Simulation summary

formula & case & theory & remark & result \\
\hline
O vacancy with added N near the amorphous Al2O3/amorphous InGaZnO4 interface & 1.4 Å into the amorphous Al2O3 from interface 2 & HSE06 & one site in one model; a nearby site is lower; a lower state of another sort isn't counted; a lower structure may be missing; not checked against measurements & energy released on binding a free N atom, with the defect in charge state +2 both before and after 0.95 eV; binding energy of N relative to a free N atom (positive if bound), Fermi level at the CBM of amorphous InGaZnO4 4.61 eV \\
an O vacancy with added N near the interface of amorphous SiO2 on amorphous InGaZnO4 & 3.3 Å into the amorphous InGaZnO4 from interface 1 & HISS & one site in one model; includes a wider rearrangement of the stack; a lower structure may be missing; not checked against measurements & energy released on binding a free N atom, with the defect in charge state +2 both before and after 1.31 eV \\